Relaxed structures from a DFT study of the Al vacancy at the Al core of the 30° Shockley partial in AlAs (F-43m)

They can include metastable forms and reference structures, such as a clean host or a free molecule. Learned potentials proposed many of the starting structures, and made any amorphous part.

The defect in the perfect supercell (Al287As288, charge -1), relaxed in r2SCAN:
575
Lattice="20.8685 -19.675 0 20.8685 19.675 0 0 0 16.0646" pbc="T T T"
As 20.862 -17.218 0.004
Al 23.18 -16.397 0.001
As 16.235 -13.921 0.004
As 23.19 -13.935 -0.001
Al 18.555 -13.107 0.001
As 11.591 -10.647 0.005
As 18.559 -10.647 -0.001
Al 13.913 -9.831 0.003
As 13.915 -7.372 0.002
Al 9.263 -6.558 0.005
Al 16.238 -6.556 -0.002
Al 30.277 -6.567 0.007
As 9.266 -4.1 0.003
As 37.023 -4.097 0.01
Al 4.614 -3.285 0.007
Al 11.588 -3.283 0
As 4.621 -0.827 0.004
As 32.464 -0.795 0.006
As 39.396 -0.83 0.012
Al 6.941 -0.011 0
Al 34.777 0.024 0.001
Al 41.713 -0.008 0.009
As 27.828 2.461 0.001
As 34.781 2.485 0.007
Al 30.145 3.289 0.005
Al 37.1 3.294 0.005
As 23.18 5.741 0.003
As 30.14 5.75 0.006
Al 25.499 6.56 0.004
Al 32.46 6.568 0.005
As 18.518 9.026 0.009
As 25.493 9.02 0.009
Al 20.835 9.838 0.013
Al 27.812 9.84 0.007
As 20.824 12.296 0.029
As 27.809 12.299 0.009
Al 23.146 13.114 0.015
As 23.163 15.572 0.013
Al 18.481 16.373 0.02
Al 15.781 13.129 0.275
Al 34.062 -6.544 1.783
As 14.96 9.157 1.818
As 31.586 -7.363 1.926
Al 15.033 6.667 1.939
Al 19.71 -16.386 2.012
As 19.715 -13.926 2.009
As 26.674 -13.93 2.002
Al 15.073 -13.107 2.012
Al 22.035 -13.109 2.006
As 15.075 -10.647 2.011
As 22.042 -10.649 2.004
As 29.017 -10.645 1.993
Al 10.428 -9.832 2.014
Al 17.397 -9.831 2.008
Al 24.365 -9.831 2.001
As 10.428 -7.373 2.014
As 17.403 -7.372 2.006
As 24.395 -7.372 1.997
Al 12.751 -6.557 2.01
Al 19.727 -6.555 2.003
Al 26.73 -6.56 1.989
As 5.782 -4.098 2.014
As 12.751 -4.098 2.008
As 19.72 -4.096 2.002
As 26.698 -4.099 1.997
As 33.654 -4.094 1.955
Al 8.103 -3.281 2.011
Al 15.073 -3.28 2.005
Al 22.042 -3.277 2.001
Al 29.027 -3.289 1.981
Al 35.935 -3.227 2.015
As 1.149 -0.817 2.016
As 8.108 -0.822 2.008
As 15.072 -0.822 2.002
As 22.035 -0.817 2.002
As 28.999 -0.824 2.003
As 35.941 -0.773 2.021
Al 3.466 0.001 2.012
Al 10.429 -0.002 2.005
Al 17.391 0.002 2.002
Al 24.356 0 2.003
Al 31.315 0.01 2.007
Al 38.258 0.017 2.018
As 3.475 2.462 2.009
As 10.433 2.456 2.001
As 17.388 2.461 2
As 24.348 2.461 2.006
As 31.302 2.473 2.015
As 38.262 2.477 2.014
Al 5.795 3.283 2.005
Al 12.755 3.277 1.999
Al 19.706 3.286 2.002
Al 26.668 3.279 2.008
Al 33.621 3.293 2.015
As 12.754 5.733 1.996
As 19.697 5.745 2.005
As 26.661 5.741 2.013
As 33.62 5.753 2.015
Al 8.128 6.567 1.996
Al 22.016 6.562 2.01
Al 28.979 6.565 2.014
As 22.008 9.021 2.017
As 28.976 9.025 2.016
Al 24.327 9.84 2.017
Al 10.477 9.858 1.972
Al 17.315 9.872 1.992
As 17.342 12.324 2.048
As 24.321 12.299 2.021
Al 19.66 13.128 2.03
Al 26.643 13.117 2.016
As 19.682 15.585 2.022
Al 22.001 16.397 2.019
Al 30.298 -6.57 3.931
Al 13.926 9.873 3.942
Al 20.862 -19.669 4.025
As 20.869 -17.207 4.021
Al 23.187 -16.389 4.017
As 16.233 -13.925 4.02
As 23.195 -13.929 4.014
Al 18.553 -13.109 4.017
Al 25.516 -13.109 4.009
As 11.59 -10.648 4.022
As 18.559 -10.649 4.015
As 25.529 -10.648 4.006
Al 13.912 -9.832 4.019
Al 20.881 -9.832 4.012
Al 27.854 -9.828 3.996
As 13.915 -7.373 4.019
As 20.895 -7.372 4.009
As 27.933 -7.37 3.977
Al 9.262 -6.556 4.021
Al 16.239 -6.557 4.015
Al 23.222 -6.556 4.004
As 9.267 -4.097 4.019
As 16.237 -4.098 4.012
As 23.207 -4.096 4.007
As 30.183 -4.111 3.992
As 37.093 -4.086 4.029
Al 4.62 -3.279 4.022
Al 11.588 -3.279 4.016
Al 18.558 -3.279 4.01
Al 25.532 -3.282 4.003
Al 32.504 -3.303 3.98
As 4.629 -0.818 4.02
As 11.592 -0.82 4.013
As 18.554 -0.82 4.007
As 25.517 -0.821 4.01
As 32.475 -0.83 4.009
As 39.415 -0.808 4.028
Al 6.948 0.001 4.016
Al 13.912 0 4.01
Al 20.874 0.003 4.01
Al 27.839 -0.005 4.009
Al 34.781 0.016 4.028
As 6.954 2.46 4.012
As 13.912 2.459 4.006
As 20.867 2.463 4.01
As 27.827 2.459 4.017
As 34.779 2.477 4.026
Al 9.274 3.281 4.008
Al 16.217 3.318 3.987
Al 23.186 3.282 4.014
Al 30.145 3.286 4.021
Al 37.099 3.289 4.023
As 9.279 5.74 4.005
As 23.179 5.742 4.018
As 30.139 5.748 4.023
As 16.198 5.791 3.957
Al 11.597 6.568 3.998
Al 18.527 6.579 4.005
Al 25.498 6.561 4.02
Al 32.459 6.567 4.023
As 11.61 9.024 3.992
As 18.506 9.036 3.997
As 25.492 9.022 4.024
Al 20.831 9.846 4.016
Al 27.811 9.844 4.022
As 13.943 12.325 4.025
As 20.837 12.306 4.037
As 27.808 12.303 4.025
Al 23.158 13.118 4.031
As 23.169 15.579 4.026
Al 18.534 16.404 4.036
Al 16.253 13.118 4.091
Al 19.708 -16.389 6.028
As 19.714 -13.928 6.025
As 26.67 -13.934 6.018
Al 15.072 -13.11 6.029
Al 22.034 -13.11 6.021
As 28.999 -10.656 6.009
As 15.075 -10.649 6.027
As 22.043 -10.65 6.019
Al 10.426 -9.83 6.029
Al 17.397 -9.832 6.023
Al 24.366 -9.832 6.013
As 10.425 -7.372 6.031
As 17.406 -7.373 6.022
As 24.397 -7.373 6.006
As 31.338 -7.381 6.01
Al 12.749 -6.556 6.026
Al 19.732 -6.556 6.019
Al 26.733 -6.561 5.989
Al 33.651 -6.548 6.043
As 5.782 -4.097 6.032
As 12.751 -4.097 6.023
As 19.723 -4.097 6.017
As 26.694 -4.102 6.01
As 33.631 -4.091 6.025
Al 8.103 -3.279 6.027
Al 15.074 -3.28 6.02
Al 22.045 -3.279 6.016
Al 29.019 -3.294 6.005
Al 35.947 -3.273 6.039
As 1.153 -0.815 6.033
As 8.109 -0.82 6.024
As 15.073 -0.821 6.016
As 22.035 -0.818 6.018
As 28.998 -0.829 6.016
As 35.939 -0.809 6.037
Al 3.47 0.003 6.029
Al 10.429 -0.001 6.02
Al 17.389 0.011 6.007
Al 24.356 -0.001 6.019
Al 31.318 -0.01 6.018
Al 38.255 0.007 6.036
As 3.476 2.463 6.025
As 10.432 2.458 6.016
As 17.382 2.474 5.993
As 24.346 2.46 6.022
As 31.305 2.458 6.024
As 38.258 2.469 6.032
Al 5.795 3.281 6.021
Al 12.751 3.281 6.012
Al 19.703 3.289 6.014
Al 26.666 3.279 6.024
Al 33.62 3.288 6.033
As 12.753 5.739 6.007
As 19.693 5.749 6.013
As 26.659 5.742 6.028
As 33.62 5.749 6.031
Al 8.121 6.561 6.013
Al 15.067 6.577 5.995
Al 22.013 6.566 6.023
Al 28.976 6.569 6.027
As 15.06 9.035 5.974
As 22.003 9.026 6.026
As 28.973 9.028 6.031
Al 10.454 9.836 6.002
Al 17.379 9.846 6.029
Al 24.324 9.842 6.031
As 24.322 12.302 6.043
Al 26.643 13.119 6.035
As 19.699 15.584 6.045
Al 22.015 16.399 6.038
As 17.395 12.303 6.101
Al 19.702 13.124 6.064
As 20.865 -17.211 8.037
Al 23.184 -16.393 8.033
As 16.233 -13.928 8.036
As 23.19 -13.933 8.03
Al 18.553 -13.111 8.033
Al 25.509 -13.115 8.026
As 25.518 -10.655 8.024
As 11.59 -10.647 8.036
As 18.559 -10.65 8.031
Al 13.912 -9.831 8.034
Al 20.881 -9.832 8.027
Al 27.841 -9.839 8.018
As 13.916 -7.372 8.033
As 20.902 -7.372 8.026
As 27.852 -7.38 8.023
Al 9.258 -6.557 8.039
Al 16.24 -6.556 8.029
Al 23.233 -6.557 8.023
Al 30.17 -6.557 8.014
As 9.264 -4.099 8.036
As 16.237 -4.098 8.027
As 23.208 -4.098 8.024
As 30.16 -4.1 8.027
Al 4.62 -3.28 8.042
Al 11.586 -3.282 8.031
Al 18.558 -3.276 8.022
Al 25.533 -3.286 8.024
Al 32.482 -3.285 8.044
As 4.628 -0.82 8.037
As 11.589 -0.824 8.027
As 18.552 -0.816 8.016
As 25.517 -0.824 8.025
As 32.465 -0.819 8.035
As 39.411 -0.815 8.046
Al 6.947 -0.002 8.033
Al 13.91 -0.005 8.023
Al 20.873 0.004 8.024
Al 27.838 -0.008 8.027
Al 34.782 0.002 8.048
Al 41.727 0.002 8.041
As 6.952 2.457 8.029
As 13.911 2.451 8.018
As 20.864 2.466 8.024
As 27.826 2.456 8.029
As 34.779 2.467 8.04
Al 9.272 3.276 8.025
Al 16.23 3.275 8.011
Al 23.184 3.284 8.029
Al 30.142 3.29 8.026
Al 37.097 3.285 8.04
As 9.275 5.734 8.022
As 16.229 5.73 7.998
As 23.175 5.745 8.033
As 30.138 5.75 8.031
Al 11.596 6.553 8.016
Al 18.542 6.564 8.03
Al 25.495 6.562 8.036
Al 32.458 6.569 8.036
As 11.597 9.011 8.015
As 18.537 9.022 8.04
As 25.487 9.023 8.041
Al 13.911 9.846 7.998
Al 20.852 9.843 8.044
Al 27.807 9.843 8.039
As 27.802 12.302 8.047
As 23.171 15.578 8.049
As 37.091 -4.091 8.059
As 13.906 12.306 8.099
As 20.846 12.302 8.08
Al 16.221 13.124 8.1
Al 23.163 13.118 8.06
Al 18.538 16.398 8.055
Al 19.704 -16.393 10.045
As 19.711 -13.931 10.042
As 26.663 -13.941 10.034
Al 15.073 -13.107 10.044
Al 22.03 -13.113 10.038
As 22.037 -10.652 10.035
As 28.989 -10.665 10.028
As 15.076 -10.647 10.042
Al 10.426 -9.832 10.044
Al 17.398 -9.831 10.039
Al 24.358 -9.834 10.031
As 10.427 -7.373 10.044
As 17.407 -7.372 10.037
As 24.39 -7.374 10.041
As 31.312 -7.397 10.029
Al 12.75 -6.558 10.041
Al 19.732 -6.554 10.033
As 12.751 -4.1 10.038
As 19.721 -4.094 10.032
As 26.689 -4.1 10.037
Al 8.1 -3.284 10.045
Al 15.073 -3.283 10.035
Al 22.044 -3.278 10.033
Al 29.013 -3.288 10.048
As 8.105 -0.826 10.041
As 15.072 -0.826 10.031
As 22.034 -0.818 10.032
As 28.993 -0.822 10.037
Al 3.464 -0.003 10.045
Al 10.426 -0.009 10.036
Al 17.393 -0.005 10.027
Al 24.357 -0.002 10.035
Al 31.304 0.026 10.032
As 10.428 2.447 10.032
As 3.471 2.457 10.041
As 17.391 2.451 10.019
As 24.346 2.46 10.036
As 31.298 2.485 10.033
As 38.255 2.464 10.048
Al 5.79 3.275 10.037
Al 12.75 3.263 10.027
Al 19.706 3.284 10.035
Al 26.667 3.278 10.039
Al 33.62 3.293 10.045
As 12.751 5.717 10.02
As 19.698 5.745 10.042
As 26.659 5.74 10.042
As 33.621 5.753 10.043
Al 15.072 6.531 10.009
Al 8.115 6.551 10.03
Al 22.016 6.564 10.046
Al 28.977 6.564 10.042
As 15.076 8.981 9.98
As 28.974 9.024 10.045
Al 10.444 9.817 10.032
Al 26.722 -6.559 10.052
Al 33.602 -6.546 10.134
As 5.778 -4.101 10.051
As 33.61 -4.088 10.075
Al 35.931 -3.288 10.075
As 1.147 -0.821 10.05
As 35.933 -0.819 10.059
Al 38.247 0 10.055
As 22.007 9.025 10.057
Al 17.376 9.841 10.052
Al 24.326 9.84 10.054
As 17.34 12.301 10.132
As 24.307 12.3 10.078
Al 19.664 13.115 10.092
Al 26.633 13.115 10.06
As 19.684 15.576 10.069
Al 22.001 16.392 10.058
Al 23.179 -16.397 12.049
As 23.187 -13.935 12.046
Al 25.506 -13.116 12.041
As 25.512 -10.654 12.038
As 18.559 -10.648 12.048
Al 13.913 -9.831 12.05
Al 20.881 -9.831 12.045
Al 27.833 -9.836 12.034
As 13.916 -7.372 12.048
As 20.893 -7.371 12.045
Al 16.24 -6.556 12.045
Al 23.22 -6.556 12.046
As 16.237 -4.098 12.043
As 23.204 -4.096 12.043
As 30.189 -4.089 12.05
Al 11.587 -3.285 12.047
Al 18.558 -3.278 12.041
Al 25.528 -3.281 12.046
As 11.588 -0.829 12.044
As 18.553 -0.819 12.04
As 25.516 -0.819 12.044
As 32.453 -0.765 12.032
Al 6.94 -0.011 12.049
Al 13.91 -0.012 12.04
Al 20.873 0.001 12.041
Al 27.84 -0.004 12.049
As 6.944 2.447 12.045
As 13.91 2.442 12.034
As 20.866 2.461 12.043
As 27.827 2.46 12.048
Al 9.265 3.26 12.04
Al 16.231 3.261 12.029
Al 23.187 3.28 12.046
Al 30.144 3.29 12.049
As 9.265 5.715 12.036
As 16.228 5.711 12.02
Al 11.587 6.525 12.029
As 11.59 8.973 12.031
Al 13.928 9.75 11.999
As 20.862 -17.217 12.053
As 16.235 -13.922 12.052
Al 18.554 -13.108 12.05
As 11.591 -10.647 12.052
As 27.91 -7.374 12.068
Al 9.262 -6.559 12.054
Al 30.26 -6.546 12.068
As 9.265 -4.101 12.052
As 37.057 -4.102 12.1
Al 4.61 -3.288 12.059
Al 32.51 -3.221 12.12
As 4.62 -0.828 12.054
As 39.403 -0.823 12.063
Al 34.776 0.02 12.065
Al 41.718 -0.005 12.058
As 34.781 2.482 12.053
Al 37.099 3.292 12.056
As 23.18 5.74 12.051
As 30.139 5.75 12.051
Al 18.534 6.567 12.053
Al 25.499 6.559 12.052
Al 32.459 6.569 12.052
As 18.521 9.03 12.071
As 25.493 9.019 12.059
Al 20.836 9.845 12.067
Al 27.812 9.839 12.056
As 20.778 12.303 12.13
As 27.809 12.298 12.06
Al 23.118 13.111 12.089
As 23.157 15.57 12.068
Al 18.501 16.386 12.075
As 13.879 12.189 12.156
Al 16.174 13.107 12.174
As 26.65 -13.955 14.05
As 28.95 -10.697 14.036
As 33.596 -4.182 14.016
As 15.072 -0.824 14.05
Al 17.391 0 14.049
As 10.424 2.441 14.049
As 17.386 2.458 14.048
Al 12.746 3.253 14.043
As 12.744 5.702 14.037
Al 8.101 6.526 14.044
Al 15.068 6.502 14.035
As 15.073 8.934 13.996
Al 10.402 9.751 14.043
Al 19.708 -16.387 14.061
As 19.715 -13.927 14.058
Al 15.073 -13.105 14.06
Al 22.034 -13.11 14.055
As 15.075 -10.646 14.058
As 22.041 -10.649 14.053
Al 10.428 -9.833 14.061
Al 17.397 -9.831 14.056
Al 24.364 -9.831 14.051
As 31.426 -7.484 14.08
As 10.429 -7.374 14.061
As 17.403 -7.371 14.055
As 24.39 -7.372 14.054
Al 12.751 -6.557 14.057
Al 19.727 -6.554 14.053
Al 26.723 -6.556 14.06
As 5.779 -4.103 14.065
As 12.751 -4.099 14.056
As 19.72 -4.095 14.051
As 26.691 -4.097 14.053
Al 8.1 -3.286 14.06
Al 15.073 -3.282 14.052
Al 22.042 -3.277 14.051
Al 29.02 -3.291 14.058
Al 35.811 -3.261 14.076
As 1.136 -0.833 14.066
As 8.103 -0.829 14.057
As 22.034 -0.817 14.051
As 29 -0.823 14.055
As 35.94 -0.794 14.066
Al 3.455 -0.012 14.062
Al 10.425 -0.014 14.052
Al 24.356 0 14.053
Al 31.317 0.018 14.059
Al 38.246 0.012 14.069
As 3.463 2.448 14.057
As 24.348 2.461 14.055
As 31.301 2.48 14.059
As 38.261 2.475 14.063
Al 5.782 3.264 14.053
Al 19.704 3.282 14.052
Al 26.668 3.279 14.057
Al 33.621 3.295 14.061
As 19.698 5.741 14.056
As 26.661 5.741 14.06
As 33.621 5.756 14.06
Al 22.017 6.562 14.06
Al 28.98 6.564 14.061
As 22.007 9.02 14.069
As 28.976 9.024 14.063
Al 24.326 9.836 14.068
Al 17.338 9.858 14.077
As 24.318 12.295 14.075
Al 26.64 13.114 14.067
As 19.659 15.563 14.084
Al 21.983 16.379 14.075
Al 19.548 13.104 14.15
As 17.167 12.311 14.273
As 33.935 -7.326 14.58
Al 13.734 10.008 15.748
Al 32.538 -3.262 15.964
As 11.548 8.935 16.038
Al 25.51 -13.114 16.06
As 25.522 -10.653 16.059
Al 20.881 -9.83 16.061
Al 27.846 -9.834 16.056
As 20.893 -7.371 16.06
As 27.92 -7.374 16.053
Al 23.22 -6.555 16.059
As 16.236 -4.097 16.061
As 23.205 -4.095 16.058
As 30.203 -4.102 16.051
Al 18.557 -3.277 16.059
Al 25.529 -3.28 16.059
As 11.589 -0.825 16.061
As 18.552 -0.818 16.058
As 25.517 -0.819 16.06
Al 13.91 -0.007 16.059
Al 20.873 0.003 16.059
Al 27.841 -0.003 16.06
As 6.942 2.445 16.062
As 13.909 2.449 16.055
As 20.867 2.462 16.06
Al 9.261 3.258 16.057
Al 16.225 3.279 16.06
Al 23.187 3.281 16.063
As 9.259 5.709 16.051
As 16.222 5.734 16.057
Al 11.583 6.503 16.05
Al 18.535 6.57 16.062
